Computed values

NaInO2 [R-3m] / PBEsol (remark: without LO-TO splitting) / top optical phonon: 474 cm⁻¹